First-principles data

clean (110) surface of tungsten, tetrakis(dimethylamido)hafnium adsorbed on a full inhibitor layer of CF3C2H4SH (bound by CF3C2H4SH → C3H4SF3* + ½ H2; 6.1 per nm²), surface cell area 1.48 nm² / optB88-vdW//r²SCAN+rVV10 (remark: not checked against measurements) / energy change on adsorption of the intact molecule (negative if bound): -0.83 eV